Fe2Si (P-3m1), (11-20) surface, ending in Fe2Si over Fe2Si by r2SCAN => surface relaxation Δz of the outer Si atoms (relative to the slab center, outward positive) 0.10 Å
monoclinic Rb2GeS3(0 0 1) surface (C2/m), S-terminated, with Rb beneath by r2SCAN+rVV10 => surface relaxation Δz of the outer S atoms (relative to the slab center, outward positive) 0.01 Å
LaZnSn (P63/mmc), (10-14) surface, ending in Zn over Sn, Sn, Zn and 4 La by r2SCAN => surface relaxation Δz of the outer Zn atoms (relative to the slab center, outward positive) -0.57 Å
GaTi4S8 (F-43m), (110) surface, ending in S (out of TiS) over half a plane of S, Ti (out of TiS), GaTi2S4, TiS, 2 S, TiS and GaTi2S4 by r2SCAN => surface relaxation Δz of the outer S atoms (relative to the slab center, outward positive) 0.02 Å
SrZn5 (P6/mmm), (10-11) surface, ending in half a plane of Zn over Zn and SrZn2 by r2SCAN => surface relaxation Δz of the outer Zn atoms (relative to the slab center, outward positive) -0.21 Å
orthorhombic FeHo2C4(0 1 0) surface (Ibam), Ho-terminated, with C beneath by r2SCAN => surface relaxation Δz of the outer Ho atoms (relative to the slab center, outward positive) -0.12 Å
antiperovskite InLa3N(1 1 0) surface, terminated by half a plane of La, with LaInN beneath by r2SCAN+rVV10 => surface relaxation Δz of the outer La atoms (relative to the slab center, outward positive) -0.34 Å
SrAu2O4 (I41/a), (110) surface, ending in half a plane of Au over O by r2SCAN => surface relaxation Δz of the outer Au atoms (relative to the slab center, outward positive) -0.59 Å